DFT results

crystal, space group, system, method, remark, electronic DOS in a window of about ±0.4 eV centered on the Fermi energy [states/eV per atom]
trigonal TiMo3S4Te4, "P3m1, trigonal", -, GGA-PBE, -, 0.369
monoclinic ordered HfTa0.5Nb0.5C2, "C2/m, monoclinic", -, GGA-PBE, doubtful: it relaxed to a cell whose proportions differ from the given one's by over 8%, 0.295
hexagonal CoRhAl6, "P-6m2, hexagonal", "Zn substituting for Al (next to 3 Rh), 1 in 24", GGA-PBE, -, 0.221
Heusler NbRu2Al, -, "neutral antisite Al on the Ru sublattice, 32-atom cell", SCAN, doubtful, 0.165
tetragonal Zr3CN2, "I4/mmm, tetragonal", -, r²SCAN, -, 0.243
tetragonal copper monoxide, "P42/mmc, tetragonal", "N substituting for O, 1 in 16", PBEsol+D3(BJ), -, 0.519
B27 titanium monosilicide, -, "Ge substituting for Si, 25% Ge", r²SCAN, -, 0.387
cubic LiSc2Pt, "Fm-3m, cubic", "Y substituting for Sc, 1 in 16", GGA-PBEsol, -, 0.662